Simulation summary

Calculations on BaCa2MgCl8 (P2/m) with r2SCAN+rVV10 yield a hole mass (at 18° from [101]) of 2.8 m_e, a hole mass (at 20° from [10−1]) of 13 m_e and a hole mass (along b) of 18 m_e.
With r2SCAN+rVV10, we obtain for Ag2SnTe2Se (Cmc2_1) a hole mass (along c) of 0.95 m_e, a hole mass (along b) of 1.1 m_e and a hole mass (along a) of 1.7 m_e.
With r2SCAN+rVV10, we obtain for C5H9NOS (P2_1/c) a hole mass (at 2° from c) of 2.8 m_e, a hole mass (along b) of 15 m_e and a hole mass (at 2° from the normal to the bc plane) of 16 m_e.
Calculations on CsRbPdF6 (P3m1) with r2SCAN yield a hole mass (in the ab plane) of 28 m_e and a hole mass (along c) of 5.9 m_e.
Calculations on RbMn(CN)3 (P2_1/c) with r2SCAN yield a hole mass (at 18° from a) of 2.4 m_e, a hole mass (along b) of 2.5 m_e and a hole mass (at 18° from the normal to the ab plane) of 3.4 m_e.
With r2SCAN, we obtain for Li5NCl2 (R-3m) a hole mass (in the ab plane) of 0.99 m_e.
Calculations on C14H12F2MgO6 (P2_1/c) with r2SCAN+rVV10 yield a hole mass (along c) of 19 m_e and a hole mass (along b) of 42 m_e.
With r2SCAN+U+rVV10, we obtain for AgFe2Br8 (C2/m) a hole mass (along b) of 2.0 m_e and a hole mass (at 16° from [10−1]) of 13 m_e.
With r2SCAN, we obtain for RbTlPbO3 (P2_1/m) a hole mass (along b) of 1.0 m_e, a hole mass (along a) of 5.7 m_e and a hole mass (normal to the ab plane) of 25 m_e.
Calculations on CuMn5(PO4)4 (P2_1) with r2SCAN+U yield a hole mass (along a) of 2.9 m_e, a hole mass (along b) of 4.3 m_e and a hole mass (normal to the ab plane) of 39 m_e.
Calculations on Ba3AsN (Pnma) with r2SCAN+rVV10 yield a hole mass (along b) of 0.60 m_e, a hole mass (along a) of 0.96 m_e and a hole mass (along c) of 0.99 m_e.
With r2SCAN, we obtain for Na4U3HfN8 (R-3m) a hole mass (in the ab plane) of 48 m_e and a hole mass (along c) of 49 m_e.
Calculations on Co(O2)F2 (P2/c) with r2SCAN+U+rVV10 yield a hole mass (along c) of 14 m_e.
With r2SCAN, we obtain for SrCu2CdF8 (I-4) a hole mass (in the ab plane) of 23 m_e.
With r2SCAN+U, we obtain for Ti4BCl6 (P-42_1m) a hole mass (in the ab plane) of 38 m_e and a hole mass (along c) of 1.4 m_e.
With r2SCAN+rVV10, we obtain for TlInI2 (Amm2) a hole mass (along a) of 0.45 m_e, a hole mass (along b) of 0.62 m_e and a hole mass (along c) of 0.72 m_e.
Calculations on Na2SeO4 (Cmcm) with r2SCAN yield a hole mass (along a) of 2.4 m_e, a hole mass (along c) of 3.9 m_e and a hole mass (along b) of 7.8 m_e.
Calculations on RbNaMoS4 (P2_1/m) with r2SCAN+rVV10 yield a hole mass (along b) of 0.67 m_e, a hole mass (at 8° from a) of 3.5 m_e and a hole mass (at 8° from the normal to the ab plane) of 15 m_e.
With r2SCAN, we obtain for Ce3InS6 (P21212) a hole mass (along c) of 16 m_e.
With r2SCAN, we obtain for PbTmCuSe3 (Pnma) a hole mass (along b) of 0.46 m_e, a hole mass (along a) of 1.5 m_e and a hole mass (along c) of 2.3 m_e.
With r2SCAN, we obtain for Ra2GdAg5S6 (C2/m) a hole mass (along b) of 0.51 m_e, a hole mass (at 19° from c) of 1.6 m_e and a hole mass (at 19° from the normal to the bc plane) of 2.4 m_e.
With r2SCAN+rVV10, we obtain for Cs2IrOCl5 (Cmcm) a hole mass (along c) of 7.7 m_e and a hole mass (along a) of 37 m_e.
With r2SCAN+U, we obtain for MnFeO(BO3) (Pnma) a hole mass (along a) of 0.92 m_e, a hole mass (along b) of 1.3 m_e and a hole mass (along c) of 18 m_e.
With r2SCAN+rVV10, we obtain for C16H16N2O2S (P-1) a hole mass (along a) of 2.2 m_e and a hole mass (at 3° from c) of 17 m_e.